Simulation summary

1. hexagonal Pd2HfSi [P6_3/mmc, no. 194]: PET-MAD-S 1.6 (machine-learned potential) elastic constant C44 78.32 GPa, Poisson's ratio (Hill average) 0.306, longitudinal speed of sound in a polycrystal 5.072 km/s, transverse speed of sound in a polycrystal 2.681 km/s, elastic Debye temperature 353.2 K
2. hexagonal Cd5Pt [P-62m, no. 189]: PET-OMat-S (machine-learned potential) elastic constant C44 22.98 GPa, Poisson's ratio (Hill average) 0.378, longitudinal speed of sound in a polycrystal 3.136 km/s, transverse speed of sound in a polycrystal 1.390 km/s, elastic Debye temperature 171.9 K
3. trigonal LaBaNaCl6 [P3, no. 143]: MACE-MPA-0 (machine-learned potential) elastic constant C44 19.19 GPa, Poisson's ratio (Hill average) 0.297, longitudinal speed of sound in a polycrystal 3.898 km/s, transverse speed of sound in a polycrystal 2.095 km/s, elastic Debye temperature 232.7 K
4. MgMo2Au3 [P4/mmm]: SevenNet-l3i5 (machine-learned potential) elastic constant C44 51.86 GPa, Poisson's ratio (Hill average) 0.398, longitudinal speed of sound in a polycrystal 3.835 km/s, transverse speed of sound in a polycrystal 1.580 km/s, elastic Debye temperature 206.4 K